Compound  Space group  System  Functional  Remark  p-projected spin magnetization within the atom's PAW sphere [electrons]
monoclinic HfO2  P21/c  Be(Hf), charge -1, spin 1/2, about C1 symmetry, nucleus: O with 3 Hf at 2.05 to 2.10 Å, 2.83 Å from the atom with the most spin  DFT-HSE06  this charge is never the stable one  0.010
monoclinic ZrO2  P21/c  Co(Zr), charge -2, spin 3/2, about C1 symmetry, nucleus: O with 2 Zr at 1.97 to 2.09 Å and 1 Co at 2.06 Å, 2.06 Å from the atom with the most spin  DFT-HSE06  -  0.029
theta-Al2O3  C2/m  (N(O)–Va(Al)) defect complex, charge +1, spin 1/2, on the Al site with 4 O at a mean 1.77 Å and the O site with 3 Al at a mean 1.83 Å, about C1 symmetry, nucleus: N with 1 O at 1.20 Å, part of the defect and with the most spin  DFT-HSE06  -  0.534